Computed values

Formula, Space group, Case, Method, Calculated widest band gap in the vicinity of the Fermi level [eV], Calculated HOMO-LUMO energy gap ΔEHL [eV]
Sc3In2AlN6, Pm, "neutral nitrogen vacancy (site 6 of 6), 48-atom supercell", hybrid DFT (HSE06), 0.967, 0.000
CaBi2SnO6, R3, "antimony dopant on a tin site, substitution level 1/4", hybrid DFT (HSE06), 4.072, 0.000
CdHgZn6Te8, Cm, -, hybrid DFT (HSE06), 1.503, 1.503
ordered ZnSe0.25Te0.75, Pmm2, "indium dopant on a zinc site (next to 4 Te), substitution level 1/16", hybrid DFT (HSE06), 1.740, 0.000